Simulation summary

hafnium(IV) oxide (HfO2) (Pca21), N_O-F_O associate, charge -1, spin 1/2, on the O site with 3 Hf at a mean 2.10 Å and the O site with 4 Hf at a mean 2.18 Å, about C1 symmetry, nucleus: Hf with 7 O at 2.06 to 2.20 Å, 3.3 Å from the atom with the most spin; DD-PBE0 on HSE06 geometries (remark: this charge is never the stable one; the electron may be partly the host's own); net spin on the atom (in its Voronoi cell) 0.073 electrons